When Ba2CeO4 (P-62m) is calculated with HSE06 (remark: with a line 90% as strong at 158 cm⁻¹), the frequency ω of the mode with the highest IR intensity at the HSE06 level is 368 cm-1.

When Be3I4Br2 (Pna21, No. 33) is calculated with HSE06+D3, the frequency ω of the mode with the highest IR intensity at the HSE06 level is 422 cm-1, the maximum IR mode intensity calculated with HSE06 is 1492 km/mol per formula unit, the volume-normalized sum of all IR mode intensities calculated with HSE06 is 10.69 km/mol per Å³, the fraction of the total IR intensity in the strongest line (HSE06) is 51 % and the highest Γ-point phonon frequency without LO–TO splitting (HSE06) is 567 cm-1.

When BeGeN2 (Pna21, No. 33) is calculated with HSE06 (remark: with a line 88% as strong at 724 cm⁻¹), the frequency ω of the mode with the highest IR intensity at the HSE06 level is 687 cm-1.

We ran HSE06 on Ba3LaRuO6 (R-3c, No. 167) and found that its frequency ω of the mode with the highest IR intensity at the HSE06 level is 424 cm-1, its maximum IR mode intensity calculated with HSE06 is 2569 km/mol per formula unit, its volume-normalized sum of all IR mode intensities calculated with HSE06 is 42.01 km/mol per Å³, its fraction of the total IR intensity in the strongest line (HSE06) is 33 % and its highest Γ-point phonon frequency without LO–TO splitting (HSE06) is 545 cm-1.

We ran HSE06 on Ca6SnS8 (Fm-3m, No. 225) (remark: with a line 92% as strong at 210 cm⁻¹) and found that its frequency ω of the mode with the highest IR intensity at the HSE06 level is 241 cm-1.

When Sr4RuO6 (R-3c) is calculated with HSE06 (remark: with a line 83% as strong at 395 cm⁻¹), the frequency ω of the mode with the highest IR intensity at the HSE06 level is 441 cm-1.

We ran HSE06+D3 on BeIBr (Pna21) and found that its frequency ω of the mode with the highest IR intensity at the HSE06 level is 430 cm-1, its maximum IR mode intensity calculated with HSE06 is 475 km/mol per formula unit, its volume-normalized sum of all IR mode intensities calculated with HSE06 is 10.97 km/mol per Å³, its fraction of the total IR intensity in the strongest line (HSE06) is 49 % and its highest Γ-point phonon frequency without LO–TO splitting (HSE06) is 580 cm-1.

When Sr2CeO4 (distrontium cerate) (Pnma, No. 62) is calculated with HSE06 (remark: with a line 98% as strong at 246 cm⁻¹), the frequency ω of the mode with the highest IR intensity at the HSE06 level is 214 cm-1.